DFT results

SevenNet-0 (machine-learned potential) gives NbPtAg3Pd (P1) a transverse sound velocity vt of the polycrystalline aggregate of 1.738 km s⁻¹ and a Debye temperature ΘD from the average sound velocity of 228.2 K.
DFT (r2SCAN) predicts that Sr2AgMg (P2_1/m) has a Debye temperature ΘD from the average sound velocity of 146.0 K.
HSE06+D3 predicts that CBr3F3Ge (C2/m) (at 2 GPa) has a calculated Eg^dir of 4.699 eV and a directionally averaged hole effective mass (harmonic mean) of 1.647 mₑ.
HSE06+BSE predicts that SrSbAsO6 (P312) (+1.5% shear strain between [1-100] and [0001]) has a lowest direct exciton binding energy of 0.768 eV, a R(589 nm) of 10.31 % and a refractive index at a wavelength of 589 nm of 1.946.
DFT (r2SCAN) gives CsMgZn3As3 (Pmm2) (on the lattice of CsCdZn3As3) a calculated Eg^dir of 0.534 eV.
optPBE-vdW gives Hg4SnSe2Te3 (R-3m) a ΔHf of -0.09 eV atom⁻¹.
hybrid DFT (HSE06) gives C4H24Cl2N8NiO8S4 (P-1) a magnetization M of 0.04 μB/atom.
hybrid DFT (HSE06) gives TiSnPt2S8 (C2/m) a calculated Eg^dir of 1.480 eV.
DFT (PBEsol) predicts that LiMn2Rh3 (P4/mmm) has a ΔHf of -0.09 eV atom⁻¹.
DFT (r2SCAN) predicts that NbRh2 (Fd-3m) (on the lattice of NbCo2) has a Poisson's ratio νH in the Hill approximation of 0.343, a polycrystalline longitudinal sound velocity of 8.319 km s⁻¹, a transverse sound velocity vt of the polycrystalline aggregate of 4.064 km s⁻¹ and a Debye temperature ΘD from the average sound velocity of 587.5 K.
DFT (PBEsol) predicts that Mg2VO3 (C2/m) has a ΔHf of -2.39 eV atom⁻¹.
DFT (PBEsol) predicts that Hf2ZrGeO8 (Pm) has a directionally averaged hole effective mass (harmonic mean) of 2.763 mₑ.